Formula, Space group, Case, Functional, E_vac − E_CBM [eV]
cubic NiCoCr4S8 (110), "F-43m, no. 216", "outermost layer a half-occupied layer of S, subsurface a half-occupied layer of Cr, a half-occupied layer of S and NiCoCr2S4, from the bulk band edges", HSE06, 4.9